| Formula | Symmetry | Method | Formation energy from the elements [eV per atom] | observed |
|---|---|---|---|---|
| Re3ON | P-3m1 | DFT (r2SCAN) | -0.51 | - |
| TlY2Cu3O6 | C2/m | r²SCAN+U | -2.01 | - |
| PtAl2Te4 | I4/m | HSE06+D3 | -0.43 | - |
| Sc4Se3S | Cmmm | r²SCAN+rVV10 | -1.92 | - |
| CsMo3O8 | P-3m1 | r²SCAN+U | -2.08 | - |
| BiSbO3 | R3c | hybrid DFT (HSE06) | -1.11 | - |
| Li2MnF4 | P4_122 | r²SCAN+U | -3.05 | - |
| H2Se4O9 | P1 | r²SCAN+rVV10 | -0.80 | - |
| PaNbO5 | Pbcm | DFT (r2SCAN) | -3.38 | - |
| BeSiAs2 | P-42c | DFT (r2SCAN) | -0.29 | - |
| γ-Y2Si2O7 | - | DFT (r2SCAN) | -3.50 | - |
| NaN3 | Pnnm | DFT (r2SCAN) | -0.12 | NaN3 (R-3m): formation enthalpy = 21.7 kJ/mol (298.15 K) |
| Cs3Ti2O2Br7 | Cmcm | DFT (r2SCAN) | -2.09 | - |
| Tl2PdAs2Se5 | C2/c | r²SCAN+rVV10 | -0.25 | - |
| CoFe3S4 | P-42m | DFT (r2SCAN) | -0.50 | - |
| Be3CoS4 | I-42m | DFT (r2SCAN) | -1.01 | - |
| CaMgTaN3 | Cc | r²SCANh | -1.37 | - |
| TbB3O6 | Pca2_1 | DFT (r2SCAN) | -2.96 | - |
| Na5LiAl2F12 | R3 | DFT (r2SCAN) | -3.40 | - |
| Hf3B3N | R-3m | DFT (r2SCAN) | -1.24 | - |
| CsHgBr3 | Pm-3m | r²SCAN+rVV10 | -1.17 | - |
| Cu2ZnGaSi2P3S3 | P31 | r²SCAN+rVV10 | -0.53 | - |
| Mg19Zn8N18 | R3m | DFT (r2SCAN) | -0.68 | - |
| Sr2La3Nb3O14 | C2 | DFT (r2SCAN) | -3.37 | - |